| Formula | Symmetry | Theory | E$_f$ [eV/atom] |
|---|---|---|---|
| CoCuO$_4$ | I4$_1$md, No. 109 | hybrid DFT (HSE06) | -0.26 |